Simulation summary

compound & case & method & remark & shortest bond from adsorbate Al to surface Ta [Å] & shortest bond from adsorbate C to surface Ta [Å] & shortest bond from adsorbate H to surface Ta [Å] & largest change in aluminum-carbon bond length on adsorption [Å] & largest change in carbon-hydrogen bond length on adsorption [Å] \\
\hline
AlMe3 adsorbed on bare θ-TaN(0001), ending in Ta & coverage 1.12 × 10¹⁴ cm⁻², molecular state & r²SCAN+rVV10 & the surface is metastable, as it has a lower form; at best metastable, as a reacted form is lower in r2SCAN+rVV10 & 2.75 & 2.58 & 2.15 & 0.056 & 0.044 \\